Calculated properties

- amorphous mixed oxide of indium, gallium and zinc in the atomic proportions 1:1:2, O atom (of those within 4 Å) whose 1s level changes most at interstitial H (charge -1): HSE06 on r2SCAN geometries (remark: such values missed their lab check; a learned potential made the glass; some sites include a lasting rearrangement of the glass; most sites probably have a lower form) ¹⁷O NMR quadrupolar coupling magnitude abs(C_Q), averaged over 33 sites 3.66 MHz, minimum magnitude of the ¹⁷O quadrupolar coupling constant C_Q over 33 sites 1.16 MHz, largest absolute ¹⁷O quadrupole coupling constant C_Q among 33 sites 5.70 MHz, SD (1σ) of abs(C_Q) for ¹⁷O over 33 sites 1.31 MHz, unsigned ¹⁷O QCC (C_Q), avg. of the 4 O(2 In, 1 Ga) sites 4.45 MHz, ¹⁷O NQCC magnitude abs(C_Q), averaged over the 3 sites where it is bonded to 2 In, 1 Ga and 1 Zn 2.51 MHz
- amorphous In-Ga-Zn oxide (In:Ga:Zn = 1:4:1), hydroxyl's O at interstitial H (charge +1): LAK on r2SCAN geometries (remark: such values missed their lab check; a learned potential made the glass; some sites include a lasting rearrangement of the glass) unsigned ¹⁷O QCC (C_Q), avg. of the 6 O(1 In, 1 Ga) sites 6.83 MHz, unsigned ¹⁷O QCC (C_Q), avg. of the 3 O(1 In, 2 Ga) sites 3.98 MHz, ¹⁷O NQCC magnitude abs(C_Q), averaged over the 4 sites where it is bonded to 1 In, 1 Ga and 1 Zn 5.50 MHz
- amorphous mixed oxide of indium, gallium and zinc in the atomic proportions 1:1:4, O atom (of those within 4 Å) whose 1s level changes most at an O vacancy (charge +2): HSE06 on r2SCAN geometries (remark: such values missed their lab check; a learned potential made the glass; some sites include a lasting rearrangement of the glass) average of abs(C_Q) for oxygen-17 over the 4 sites where it is bound to 4 Zn 1.71 MHz
- non-crystalline In-Zn oxide of metal composition In:Zn = 1:1, hydroxyl's O at interstitial H (charge +1): r2SCAN (remark: such values missed their lab check; a learned potential made the glass; some sites aren't minima in HSE06; some sites include a lasting rearrangement of the glass) ¹⁷O NMR quadrupolar coupling magnitude abs(C_Q), averaged over 28 sites 4.72 MHz, minimum magnitude of the ¹⁷O quadrupolar coupling constant C_Q over 28 sites 2.02 MHz, largest absolute ¹⁷O quadrupole coupling constant C_Q among 28 sites 6.91 MHz, SD (1σ) of abs(C_Q) for ¹⁷O over 28 sites 1.15 MHz, unsigned ¹⁷O QCC (C_Q), avg. of the 9 O(2 In, 1 Zn) sites 4.44 MHz, average of abs(C_Q) for oxygen-17 over the 8 sites where it is bound to 3 In 4.74 MHz
- non-crystalline Ga-Zn oxide of metal composition Ga:Zn = 1:2, hydroxyl's O at interstitial H (charge -1; with two electrons trapped on metals): LAK on r2SCAN geometries (remark: such values missed their lab check; a learned potential made the glass; some sites may ionize in a larger cell; some sites aren't minima in HSE06; most sites include a lasting rearrangement of the glass; most sites are probably less stable than at charge +1) ¹⁷O NMR quadrupolar coupling magnitude abs(C_Q), averaged over 32 sites 5.83 MHz, minimum magnitude of the ¹⁷O quadrupolar coupling constant C_Q over 32 sites 2.68 MHz, largest absolute ¹⁷O quadrupole coupling constant C_Q among 32 sites 7.16 MHz, SD (1σ) of abs(C_Q) for ¹⁷O over 32 sites 1.26 MHz, average of abs(C_Q) for oxygen-17 over the 3 sites where it is bound to 2 Ga 6.24 MHz, unsigned ¹⁷O QCC (C_Q), avg. of the 5 O(1 Ga, 1 Zn) sites 6.39 MHz